Crystal & Symmetry & Case & Theory & Remark & Result \\
\hline
YLaK2O4 & P2/m & - & r2SCAN+D3(BJ) & - & atomic volume 17.1 Å³/atom \\
Hg3GeO4 & P1 & - & rVV10 & - & a 5.243 Å; cell length c 5.790 Å; ρ 8.430 g/cm3; average nearest-neighbor distance 1.927 Å \\
GaTaHfC & P-3m1 & - & SCAN & doubtful: it includes the strain energy of another functional's geometry & formation energy from the elements -0.69 eV per atom \\
Zr2P2O & C2/m & -2% biaxial strain in the (100) plane & GGA-PBEsol & - & lowest optical-branch frequency at the BZ center (negative for an imaginary mode) 109.0 1/cm \\
CuRu2Mo & P4/mmm & - & HSE & - & density of states N(E) averaged over approximately EF ± 0.2 eV 0.341 states/eV per atom; Fermi velocity averaged over the Fermi surface 5.582 10⁵ m/s \\
AlSc6N7 & Immm & - & GGA-PBEsol & doubtful: the gap is so narrow that the bands may be crossed or inverted & calculated bandgap energy 0.04 eV \\
Zn2Pt2Si & P-3m1 & - & GGA-PBEsol & - & B0 168 GPa \\
monoclinic wolframite scandium niobate & - & - & PET-OMAD-S (machine-learned potential) & - & B0 166 GPa \\